| formula | space group | system | method | remark | result |
|---|---|---|---|---|---|
| fcc NpH$_2$(111) | - | H-terminated, with Np beneath | r2SCAN meta-GGA | - | μ$_{loc}$ (topmost Np atoms) 3.25 μ_B |
| Cr3Al4 | I4/mmm | (103) surface, ending in half a plane of Cr over Cr and Al | r2SCAN meta-GGA | - | outward relaxation of surface Cr atoms relative to the slab center 0.22 Å |
| tetragonal Fe2B | I4/mcm | dilute Zr solute on Fe's site | r2SCAN meta-GGA | with a chemical potential of -0.19 eV for the replaced atom | solution energy referenced to the solute's elemental chemical potential 1.26 eV |
| Li(NH$_3$)BH$_4$ | Pnma | substitutional sulfur impurity at the nitrogen site | DD-RSH-CAM | - | E(+1/−1) - E$_{VBM}$ 5.71 eV; E$_{CBM}$ - E(+1/−1) 4.44 eV |
| AgMg2GaSe4 | I-42m | (101) surface, ending in half a plane of Ag over Se | r²SCAN+rVV10 | - | specific surface energy 0.6 J m-2 |
| strontium scandium sulfide SrSc$_2$S$_4$ | Pnma | vacancy on the strontium sublattice, defect formation energy minimized over growth conditions | r²SCAN with HSE06 band edges | - | defect formation energy at the valence band maximum (q = +2) 1.38 eV; defect formation energy at the valence band maximum (q = +1) 2.26 eV; defect formation energy at the valence band maximum (q = 0) 1.75 eV; defect formation energy at the valence band maximum (q = -2) 2.78 eV |
| Sr$_2$NF | Fd$\bar{3}$m | antisite fluorine on the nitrogen sublattice | HSE06 hybrid DFT | further charges may be stable | E(+2/0) - E$_{VBM}$ 1.80 eV; E$_{CBM}$ - E(+2/0) 0.65 eV |
| Mg$_2$InPN$_4$ | Pmn2$_1$ | vacancy on the magnesium sublattice | HSE06 hybrid DFT | - | E(−1/−2) - E$_{VBM}$ 1.57 eV; E$_{CBM}$ - E(−1/−2) 1.64 eV |